DFT results

compound & system & method & remark & segregation energy from the same sort of site in bulk CoSi2 (negative if bound) at the most stable site [eV] \\
\hline
W substituting for Co at the Σ5 (310)[001] symmetric tilt grain boundary in fluorite CoSi2 & 1.12 solute atoms per nm² & DFT-r2SCAN & not checked against measurements; a lower structure may exist; a lower, rearranged form isn't counted & -2.17 \\